Calculated properties

PbHgZnS3 (space group C2) / GGA-PBEsol / CBM effective mass 0.54 m_0
YAl2InN4 (space group P2/m) / WC / CBM effective mass 0.30 m_0
Fr2Tl3I5 (space group C2/m) / r²SCAN / CBM effective mass 0.92 m_0
SrCaMg4As2P2 (space group Cmmm) / WC / CBM effective mass 0.28 m_0
Na4C4PN3 (space group Fmm2) / optB88-vdW / CBM effective mass 1.56 m_0
K5H4F (space group Immm) / r²SCAN / CBM effective mass 0.66 m_0
InAlBP3 (space group Imm2) / DFT-LDA (remark: doubtful) / CBM effective mass 0.37 m_0
Cu4Zn2SnGeSe8 (space group Amm2) / LAK (remark: doubtful: the gap is so narrow that the bands may be inverted) / CBM effective mass 0.07 m_0
NiC4N2H8O4 (space group C2/m), free-standing 2D crystal, layer number N = 1 / rVV10 (remark: doubtful) / CBM effective mass 1.40 m_0
Hf2ZrSnS8 (space group C2/m), sheet, 1 layer / rVV10 / CBM effective mass 0.37 m_0
CaMnOS (space group Cmc21) / DFT-LDA (remark: not the ground state; doubtful) / CBM effective mass 1.79 m_0
Sn2SiN4 (space group Imma) / GLLB-SC / CBM effective mass 0.20 m_0
BiSbSe3 (space group Cm) / N12 / CBM effective mass 0.15 m_0
CaTl2I4 (space group C2/m) / TM / CBM effective mass 0.48 m_0
Sc2InAlN4 (space group P4/mmm) / EV93 / CBM effective mass 0.33 m_0
Sc4AlAs3Se3 (space group Pmm2) / GGA-PBEsol / CBM effective mass 1.49 m_0
Mg3SSe2 (space group Cc) / GGA-PBEsol / CBM effective mass 0.20 m_0
Cu2SiSSe2 (space group Cmc21) / r²SCAN / CBM effective mass 0.18 m_0
Fe4As4TeSe3 (space group P1) / GGA-PBEsol / CBM effective mass 1.13 m_0
Ba5SrS3I6 (space group Cm) / rVV10 (remark: doubtful) / CBM effective mass 0.80 m_0
Cs3TaO4 (space group I-42m) / r2SCAN+D3(BJ)-ATM / CBM effective mass 0.48 m_0
Li2HfBr6 (space group P-31m) / r2SCAN+rVV10 (remark: doubtful) / CBM effective mass 2.50 m_0
NaPSe3 (space group C2/m) / revTPSS (remark: doubtful) / CBM effective mass 1.39 m_0
Au2N4TeSe (space group P1) / OFR2 / CBM effective mass 0.82 m_0